Calculated properties

Calculations on La4ScGa3O12 (P-1) (constrained to the La4AlGa3O12 lattice) with PBEsol yield a Debye temperature from elastic constants of 518.5 K.

With PET-OMAD-S (machine-learned potential), we obtain for YAuZn (Pnma) a Debye temperature from elastic constants of 195.6 K.

Calculations on K2PbAs2 (Ibam) with r2SCAN yield a Debye temperature from elastic constants of 126.5 K.

With PBEsol, we obtain for Nb2V2Si3 (C2/m) a Debye temperature from elastic constants of 492.4 K.